DFT results

HSE06 hybrid DFT predicts that a Zn interstitial defect in CdI2-type HfS2 has a distance from the Zn atom to its nearest neighbour, S (charge +2) of 2.52 Å.
DD-RSH-CAM gives a Zn interstitial defect in hawleyite (CdS) a distance from the Zn atom to its nearest neighbour, S (charge +2) of 2.39 Å.